compound  system  method  remark  initial-state ⟨EB(defect) − EB(no defect)⟩ for the O 1s level of the same atoms [eV]
In-Ga-Zn oxide (amorphous, 1:1:2 metal atomic ratio)  13 O atoms (those within 4 Å of the defect) at an O vacancy (charge +2; the missing O was bonded to 2 In and 2 Zn; nearest metals Zn at 2.0 Å, In at 2.4 Å, In at 2.4 Å, Zn at 3.0 Å and Ga at 3.4 Å)  r2SCAN  not checked against measurements; a learned potential made the glass; includes a lasting rearrangement of the glass; without the cell's charged background, about 0.2 eV higher per unit of positive charge  0.23
InGaZnO4 quenched into the amorphous state at 270 K ps⁻¹  13 non-hydroxyl O atoms (those within 4 Å of the defect) at interstitial H (charge +1; as a hydroxyl; nearest metals Ga at 2.5 Å, In at 2.7 Å, Zn at 3.0 Å, In at 3.2 Å and Ga at 3.6 Å)  r2SCAN  not checked against measurements; a learned potential made the glass; without the cell's charged background, about 0.2 eV higher per unit of positive charge  0.09